Relaxed structures from a DFT study of Al(CH3)2 adsorbed on Al-terminated Al3Ti(110) precovered with 17.1 Al per nm²

They can include metastable forms and reference structures, such as a clean host or a free molecule. Learned potentials proposed many of the starting structures, and made any amorphous part.

A slab (Al91C2H6Ti18), relaxed in rev-vdW-DF2 with the first 48 atoms held:
117
Lattice="10.842 0 0 -2.7105 12.9145 0 0 0 27.5" pbc="T T F"
Al 1.355 2.152 6
Al 4.066 2.152 6
Al 6.776 2.152 6
Al 9.487 2.152 6
Al -1.355 6.457 6
Al 1.355 6.457 6
Al 4.066 6.457 6
Al 6.776 6.457 6
Al -1.355 10.762 6
Al 1.355 10.762 6
Al 4.066 10.762 6
Al 6.776 10.762 6
Al 0 0 7.355
Ti 2.711 0 7.355
Al 5.421 0 7.355
Ti 8.132 0 7.355
Ti 0 4.305 7.355
Al 2.71 4.305 7.355
Ti 5.421 4.305 7.355
Al 8.132 4.305 7.355
Al 0 8.61 7.355
Ti 2.711 8.61 7.355
Al 5.421 8.61 7.355
Ti 8.131 8.61 7.355
Al 1.355 2.152 8.71
Al 4.066 2.152 8.71
Al 6.776 2.152 8.71
Al 9.487 2.152 8.71
Al -1.355 6.457 8.71
Al 1.355 6.457 8.71
Al 4.066 6.457 8.71
Al 6.776 6.457 8.71
Al -1.355 10.762 8.71
Al 1.355 10.762 8.71
Al 4.066 10.762 8.71
Al 6.776 10.762 8.71
Ti 0 0 10.066
Al 2.711 0 10.066
Ti 5.421 0 10.066
Al 8.132 0 10.066
Al 0 4.305 10.066
Ti 2.71 4.305 10.066
Al 5.421 4.305 10.066
Ti 8.132 4.305 10.066
Ti 0 8.61 10.066
Al 2.711 8.61 10.066
Ti 5.421 8.61 10.066
Al 8.131 8.61 10.066
Al 1.355 2.15 11.406
Al 4.068 2.15 11.407
Al 6.775 2.153 11.411
Al 9.486 2.152 11.412
Al -1.354 6.457 11.411
Al 1.353 6.46 11.407
Al 4.066 6.459 11.406
Al 6.777 6.457 11.411
Al -1.355 10.762 11.411
Al 1.355 10.762 11.411
Al 4.065 10.762 11.411
Al 6.776 10.762 11.409
Ti 2.71 0.01 12.733
Ti 8.131 -0.001 12.714
Ti 0.001 4.305 12.712
Ti 5.42 4.304 12.712
Ti 2.71 8.6 12.733
Ti 8.132 8.61 12.714
Al 2.71 4.305 12.83
Al 8.131 4.305 12.865
Al -0.002 8.619 12.852
Al 5.423 8.615 12.853
Al 2.712 12.905 12.852
Al 8.129 12.909 12.853
Al 6.776 2.148 14.132
Al 9.487 2.148 14.131
Al 1.357 2.162 14.128
Al 4.062 2.159 14.128
Al 4.064 6.448 14.129
Al -1.355 6.462 14.132
Al 1.358 6.451 14.128
Al 6.776 6.462 14.131
Al -1.352 10.77 14.131
Al 1.355 10.762 14.135
Al 4.062 10.754 14.131
Al 6.776 10.762 14.129
Al 2.712 0.039 15.549
Al -0.019 4.309 15.513
Al 5.44 4.301 15.513
Al 2.708 8.572 15.549
Al 8.133 8.626 15.514
Al 5.419 12.899 15.514
Al 2.71 4.305 15.657
Al -0.001 8.639 15.725
Al 5.42 8.62 15.724
Al 2.711 12.887 15.725
Al 8.131 12.904 15.724
Al 8.131 4.305 15.756
Al 4.082 2.164 16.945
Al 1.338 6.447 16.945
Al 6.779 2.126 16.964
Al 9.484 2.138 16.961
Al 1.343 2.169 16.951
Al 4.077 6.44 16.951
Al -1.359 6.485 16.964
Al 6.778 6.473 16.961
Al 4.067 10.748 16.966
Al -1.358 10.776 16.966
Al 1.355 10.763 16.97
Al 6.776 10.763 16.977
Al 2.709 4.304 18.53
H 0.1 4.31 19.121
H 5.315 4.3 19.13
C 1.061 4.306 19.655
C 4.353 4.297 19.661
H 1.088 3.413 20.304
H 4.322 3.402 20.307
H 1.092 5.194 20.31
H 4.322 5.184 20.318

A slab (Al91C2H6Ti18), relaxed in rev-vdW-DF2 with the first 48 atoms held:
117
Lattice="10.842 0 0 -2.7105 12.9145 0 0 0 27.5" pbc="T T F"
Al 1.355 2.152 6
Al 4.066 2.152 6
Al 6.776 2.152 6
Al 9.487 2.152 6
Al -1.355 6.457 6
Al 1.355 6.457 6
Al 4.066 6.457 6
Al 6.776 6.457 6
Al -1.355 10.762 6
Al 1.355 10.762 6
Al 4.066 10.762 6
Al 6.776 10.762 6
Al 0 0 7.355
Ti 2.711 0 7.355
Al 5.421 0 7.355
Ti 8.132 0 7.355
Ti 0 4.305 7.355
Al 2.71 4.305 7.355
Ti 5.421 4.305 7.355
Al 8.132 4.305 7.355
Al 0 8.61 7.355
Ti 2.711 8.61 7.355
Al 5.421 8.61 7.355
Ti 8.131 8.61 7.355
Al 1.355 2.152 8.71
Al 4.066 2.152 8.71
Al 6.776 2.152 8.71
Al 9.487 2.152 8.71
Al -1.355 6.457 8.71
Al 1.355 6.457 8.71
Al 4.066 6.457 8.71
Al 6.776 6.457 8.71
Al -1.355 10.762 8.71
Al 1.355 10.762 8.71
Al 4.066 10.762 8.71
Al 6.776 10.762 8.71
Ti 0 0 10.066
Al 2.711 0 10.066
Ti 5.421 0 10.066
Al 8.132 0 10.066
Al 0 4.305 10.066
Ti 2.71 4.305 10.066
Al 5.421 4.305 10.066
Ti 8.132 4.305 10.066
Ti 0 8.61 10.066
Al 2.711 8.61 10.066
Ti 5.421 8.61 10.066
Al 8.131 8.61 10.066
Al 1.356 2.15 11.412
Al 4.066 2.153 11.409
Al 6.776 2.153 11.408
Al 9.486 2.15 11.413
Al -1.355 6.458 11.411
Al 1.355 6.458 11.411
Al 4.066 6.458 11.41
Al 6.776 6.458 11.412
Al -1.355 10.76 11.404
Al 1.356 10.765 11.403
Al 4.065 10.765 11.404
Al 6.776 10.76 11.401
Ti -0.001 4.304 12.711
Ti 5.422 4.306 12.712
Ti 2.711 8.612 12.721
Ti 8.132 8.62 12.72
Ti 0.002 12.909 12.722
Ti 5.418 12.91 12.722
Al 5.42 0.008 12.838
Al 2.71 4.308 12.858
Al 8.131 4.311 12.857
Al 0 8.605 12.858
Al 5.422 8.605 12.857
Al -2.71 12.912 12.853
Al 1.359 2.16 14.135
Al 4.067 2.165 14.129
Al 6.774 2.165 14.128
Al 9.483 2.162 14.135
Al 1.356 6.449 14.134
Al -1.355 6.458 14.132
Al 4.066 6.452 14.135
Al 6.777 6.458 14.132
Al -1.355 10.758 14.119
Al 1.357 10.77 14.113
Al 4.063 10.77 14.112
Al 6.777 10.758 14.117
Al 2.716 0.011 15.527
Al 8.124 0.014 15.526
Al 0 4.313 15.514
Al 5.423 4.312 15.517
Al 2.711 8.605 15.517
Al 8.133 8.634 15.522
Al -0.001 0.045 15.687
Al 5.42 0.052 15.684
Al 2.713 4.312 15.738
Al 8.132 4.314 15.734
Al 0.009 8.591 15.727
Al 5.413 8.592 15.726
Al -1.288 10.775 16.917
Al 1.391 10.802 16.941
Al 4.028 10.803 16.936
Al 6.706 10.777 16.919
Al 1.356 2.171 16.971
Al 4.067 2.168 16.97
Al 6.776 2.17 16.975
Al 9.485 2.174 16.967
Al -1.353 6.456 16.97
Al 1.356 6.456 16.975
Al 4.068 6.457 16.979
Al 6.778 6.46 16.965
Al 8.129 10.773 19.237
H 8.147 8.169 19.409
H -0.033 0.436 19.611
C 8.132 9.009 20.12
C 8.123 12.46 20.256
H -1.83 8.911 20.777
H 7.235 8.899 20.753
H -1.82 12.527 20.892
H 7.247 12.501 20.924

A slab (Al91C2H6Ti18), relaxed in rev-vdW-DF2 with the first 48 atoms held:
117
Lattice="10.842 0 0 -2.7105 12.9145 0 0 0 27.5" pbc="T T F"
Al 1.355 2.152 6
Al 4.066 2.152 6
Al 6.776 2.152 6
Al 9.487 2.152 6
Al -1.355 6.457 6
Al 1.355 6.457 6
Al 4.066 6.457 6
Al 6.776 6.457 6
Al -1.355 10.762 6
Al 1.355 10.762 6
Al 4.066 10.762 6
Al 6.776 10.762 6
Al 0 0 7.355
Ti 2.711 0 7.355
Al 5.421 0 7.355
Ti 8.132 0 7.355
Ti 0 4.305 7.355
Al 2.71 4.305 7.355
Ti 5.421 4.305 7.355
Al 8.132 4.305 7.355
Al 0 8.61 7.355
Ti 2.711 8.61 7.355
Al 5.421 8.61 7.355
Ti 8.131 8.61 7.355
Al 1.355 2.152 8.71
Al 4.066 2.152 8.71
Al 6.776 2.152 8.71
Al 9.487 2.152 8.71
Al -1.355 6.457 8.71
Al 1.355 6.457 8.71
Al 4.066 6.457 8.71
Al 6.776 6.457 8.71
Al -1.355 10.762 8.71
Al 1.355 10.762 8.71
Al 4.066 10.762 8.71
Al 6.776 10.762 8.71
Ti 0 0 10.066
Al 2.711 0 10.066
Ti 5.421 0 10.066
Al 8.132 0 10.066
Al 0 4.305 10.066
Ti 2.71 4.305 10.066
Al 5.421 4.305 10.066
Ti 8.132 4.305 10.066
Ti 0 8.61 10.066
Al 2.711 8.61 10.066
Ti 5.421 8.61 10.066
Al 8.131 8.61 10.066
Al 1.354 2.15 11.403
Al 9.488 2.15 11.404
Al 4.065 2.154 11.404
Al 6.777 2.154 11.401
Al -1.355 6.457 11.41
Al 1.355 6.456 11.411
Al 4.065 6.456 11.411
Al 6.776 6.456 11.412
Al -1.355 10.762 11.409
Al 1.355 10.764 11.412
Al 4.067 10.764 11.413
Al 6.776 10.761 11.408
Ti 2.709 0.005 12.722
Ti 8.135 0.005 12.722
Ti 0 4.302 12.721
Ti 5.421 4.295 12.72
Ti 2.712 8.61 12.712
Ti 8.131 8.609 12.712
Al -2.709 12.906 12.838
Al 5.421 0.003 12.853
Al 2.711 4.309 12.858
Al 8.131 4.309 12.857
Al 0 8.607 12.858
Al 5.422 8.604 12.857
Al 1.354 2.144 14.113
Al 9.49 2.145 14.112
Al 4.066 2.156 14.119
Al 6.776 2.157 14.117
Al -1.354 6.462 14.135
Al 1.355 6.465 14.134
Al 4.067 6.456 14.132
Al 6.776 6.456 14.132
Al -1.356 10.749 14.129
Al 6.779 10.749 14.128
Al 1.352 10.754 14.135
Al 4.071 10.752 14.135
Al 0.001 4.309 15.517
Al 5.421 4.28 15.523
Al 2.712 8.601 15.514
Al 8.13 8.602 15.517
Al -0.004 12.903 15.527
Al 5.429 12.9 15.526
Al 2.703 4.324 15.727
Al 8.141 4.323 15.725
Al -0.001 8.602 15.738
Al 5.422 8.6 15.734
Al 2.713 12.869 15.687
Al 8.133 12.863 15.684
Al 1.321 2.112 16.942
Al 4 2.139 16.918
Al 6.848 2.138 16.917
Al 9.526 2.111 16.936
Al -1.356 6.457 16.979
Al 1.355 6.458 16.975
Al 4.065 6.457 16.97
Al 6.776 6.454 16.965
Al -1.355 10.746 16.97
Al 1.356 10.743 16.971
Al 4.069 10.741 16.967
Al 6.777 10.744 16.975
Al 5.428 2.141 19.236
H 5.418 4.744 19.409
H 2.742 12.478 19.61
C 5.432 3.904 20.12
C 5.434 0.454 20.255
H 4.552 4.004 20.777
H 6.329 4.012 20.752
H 4.538 0.389 20.895
H 6.313 0.41 20.919

A slab (Al91C2H6Ti18), relaxed in rev-vdW-DF2 with the first 48 atoms held:
117
Lattice="10.842 0 0 -2.7105 12.9145 0 0 0 27.5" pbc="T T F"
Al 1.355 2.152 6
Al 4.066 2.152 6
Al 6.776 2.152 6
Al 9.487 2.152 6
Al -1.355 6.457 6
Al 1.355 6.457 6
Al 4.066 6.457 6
Al 6.776 6.457 6
Al -1.355 10.762 6
Al 1.355 10.762 6
Al 4.066 10.762 6
Al 6.776 10.762 6
Al 0 0 7.355
Ti 2.711 0 7.355
Al 5.421 0 7.355
Ti 8.132 0 7.355
Ti 0 4.305 7.355
Al 2.71 4.305 7.355
Ti 5.421 4.305 7.355
Al 8.132 4.305 7.355
Al 0 8.61 7.355
Ti 2.711 8.61 7.355
Al 5.421 8.61 7.355
Ti 8.131 8.61 7.355
Al 1.355 2.152 8.71
Al 4.066 2.152 8.71
Al 6.776 2.152 8.71
Al 9.487 2.152 8.71
Al -1.355 6.457 8.71
Al 1.355 6.457 8.71
Al 4.066 6.457 8.71
Al 6.776 6.457 8.71
Al -1.355 10.762 8.71
Al 1.355 10.762 8.71
Al 4.066 10.762 8.71
Al 6.776 10.762 8.71
Ti 0 0 10.066
Al 2.711 0 10.066
Ti 5.421 0 10.066
Al 8.132 0 10.066
Al 0 4.305 10.066
Ti 2.71 4.305 10.066
Al 5.421 4.305 10.066
Ti 8.132 4.305 10.066
Ti 0 8.61 10.066
Al 2.711 8.61 10.066
Ti 5.421 8.61 10.066
Al 8.131 8.61 10.066
Al 1.357 2.154 11.409
Al 4.067 2.155 11.406
Al 6.776 2.154 11.405
Al 9.486 2.154 11.41
Al 1.356 6.456 11.41
Al 4.066 6.455 11.405
Al 6.776 6.455 11.405
Al 9.485 6.456 11.409
Al -1.355 10.762 11.408
Al 1.356 10.762 11.407
Al 4.066 10.762 11.409
Al 6.775 10.763 11.407
Ti 0 4.305 12.714
Ti 5.421 4.305 12.718
Ti 2.713 8.611 12.715
Ti 8.129 8.612 12.714
Ti 0.003 12.913 12.715
Ti 5.419 12.913 12.714
Al 2.71 4.304 12.842
Al 8.132 4.304 12.845
Al 5.422 0.002 12.861
Al 0 8.611 12.859
Al 5.421 8.607 12.862
Al -2.71 12.912 12.859
Al 1.354 2.147 14.128
Al 4.066 2.153 14.125
Al 6.778 2.152 14.124
Al 9.488 2.151 14.129
Al -1.355 6.46 14.129
Al 1.353 6.458 14.129
Al 4.064 6.456 14.126
Al 6.776 6.455 14.123
Al -1.355 10.762 14.13
Al 1.357 10.76 14.129
Al 4.066 10.762 14.131
Al 6.775 10.763 14.128
Al -0.004 4.303 15.527
Al 5.418 4.302 15.491
Al 2.702 8.641 15.515
Al 8.141 8.645 15.512
Al -0.009 12.876 15.515
Al 5.43 12.88 15.514
Al 2.69 4.3 15.693
Al 8.144 4.305 15.698
Al 0.001 8.619 15.74
Al 5.421 8.639 15.735
Al 2.71 12.88 15.733
Al 8.131 12.901 15.74
Al 4.04 2.086 16.924
Al 6.798 2.087 16.928
Al 9.492 2.137 16.949
Al 1.346 6.466 16.948
Al 4.04 6.518 16.927
Al 6.801 6.522 16.922
Al 1.345 2.134 16.954
Al -1.348 6.47 16.955
Al -1.355 10.759 16.974
Al 1.353 10.754 16.979
Al 4.067 10.76 16.976
Al 6.778 10.765 16.979
Al 5.409 4.304 18.335
H 2.815 4.307 19.03
H 8.011 4.306 19.019
C 3.797 4.293 19.517
C 7.029 4.308 19.506
H 3.861 3.392 20.152
H 6.959 3.418 20.157
H 3.872 5.175 20.178
H 6.96 5.201 20.153

A slab (Al91C2H6Ti18), relaxed in rev-vdW-DF2 with the first 48 atoms held:
117
Lattice="10.842 0 0 -2.7105 12.9145 0 0 0 27.5" pbc="T T F"
Al 1.355 2.152 6
Al 4.066 2.152 6
Al 6.776 2.152 6
Al 9.487 2.152 6
Al -1.355 6.457 6
Al 1.355 6.457 6
Al 4.066 6.457 6
Al 6.776 6.457 6
Al -1.355 10.762 6
Al 1.355 10.762 6
Al 4.066 10.762 6
Al 6.776 10.762 6
Al 0 0 7.355
Ti 2.711 0 7.355
Al 5.421 0 7.355
Ti 8.132 0 7.355
Ti 0 4.305 7.355
Al 2.71 4.305 7.355
Ti 5.421 4.305 7.355
Al 8.132 4.305 7.355
Al 0 8.61 7.355
Ti 2.711 8.61 7.355
Al 5.421 8.61 7.355
Ti 8.131 8.61 7.355
Al 1.355 2.152 8.71
Al 4.066 2.152 8.71
Al 6.776 2.152 8.71
Al 9.487 2.152 8.71
Al -1.355 6.457 8.71
Al 1.355 6.457 8.71
Al 4.066 6.457 8.71
Al 6.776 6.457 8.71
Al -1.355 10.762 8.71
Al 1.355 10.762 8.71
Al 4.066 10.762 8.71
Al 6.776 10.762 8.71
Ti 0 0 10.066
Al 2.711 0 10.066
Ti 5.421 0 10.066
Al 8.132 0 10.066
Al 0 4.305 10.066
Ti 2.71 4.305 10.066
Al 5.421 4.305 10.066
Ti 8.132 4.305 10.066
Ti 0 8.61 10.066
Al 2.711 8.61 10.066
Ti 5.421 8.61 10.066
Al 8.131 8.61 10.066
Al 1.356 2.154 11.406
Al 4.066 2.153 11.412
Al 6.777 2.152 11.411
Al 9.485 2.155 11.407
Al -1.355 6.457 11.411
Al 1.354 6.457 11.411
Al 4.066 6.457 11.409
Al 6.777 6.457 11.411
Al -1.353 10.76 11.407
Al 1.354 10.762 11.411
Al 4.065 10.762 11.411
Al 6.776 10.76 11.406
Ti 2.709 -0.001 12.712
Ti 8.132 0 12.712
Ti 0 4.295 12.733
Ti 5.421 4.306 12.714
Ti 2.71 8.609 12.714
Ti 8.131 8.62 12.733
Al 0 0 12.83
Al 5.421 0 12.864
Al 2.713 4.311 12.853
Al 8.129 4.314 12.852
Al 0.001 8.6 12.852
Al 5.418 8.604 12.853
Al 1.353 2.143 14.129
Al 9.489 2.146 14.128
Al 4.065 2.157 14.131
Al 6.776 2.157 14.132
Al 1.351 6.449 14.131
Al -1.356 6.457 14.136
Al 4.065 6.457 14.129
Al 6.779 6.465 14.131
Al -1.359 10.768 14.128
Al 1.355 10.758 14.132
Al 4.066 10.758 14.131
Al 6.778 10.771 14.128
Al 8.111 0.004 15.513
Al -0.003 4.267 15.549
Al 5.422 4.322 15.514
Al 2.707 8.595 15.514
Al 8.132 8.648 15.549
Al 0.018 12.912 15.513
Al 10.84 0.001 15.657
Al 2.71 4.316 15.724
Al 8.13 4.334 15.726
Al -0.001 8.583 15.726
Al 5.419 8.601 15.724
Al 5.42 0.002 15.755
Al 9.469 2.142 16.945
Al -1.341 10.774 16.945
Al 6.762 10.78 16.95
Al 1.366 2.136 16.951
Al 4.066 2.169 16.96
Al 6.772 2.181 16.964
Al 1.357 6.445 16.966
Al -1.356 6.458 16.97
Al 4.065 6.458 16.977
Al 6.773 6.473 16.966
Al 1.357 10.738 16.964
Al 4.061 10.749 16.96
Al 10.835 0 18.53
H 8.228 0.001 19.126
H -0.11 12.911 19.126
C 9.19 0.002 19.657
C -1.072 12.909 19.658
H 1.609 0.882 20.313
H 9.22 0.894 20.308
H -1.102 12.015 20.306
H 6.509 12.027 20.311
